{"formula": "AlTa", "sg": "P6_3/mmc, #194", "case": "point defect Va_{Ta}^{0}, Ta-rich environment, 36 atoms per supercell", "xc": "PBEsol", "ΔE_f [eV]": 3.35}
{"formula": "BaGa3Si", "sg": "I4mm, #107", "case": "point defect Ba_{i}^{0}, 45-atom cell, μ_i = μ_i(pure element)", "xc": "PET-OMAD-S (machine-learned potential)", "ΔE_f [eV]": 3.21}